[r2SCAN] Hf₂Ga₂Al (Fdd2, no. 43): cell volume per atom = 17.5 Å3/atom
[SevenNet-l3i5 (machine-learned potential)] LaScPd₅PtSi (Cm, no. 8): cell volume per atom = 17.9 Å3/atom